DFT results

| formula | symmetry | theory | atomic volume [Å³ per atom] |
|---|---|---|---|
| SrTiV₂O₈ (strontium titanium vanadium oxide) | P3̄m1 | r²SCAN | 14.6 |
| Mg4Cu4AsP3 | I4mm | MACE-MPA-0 (machine-learned potential) | 15.6 |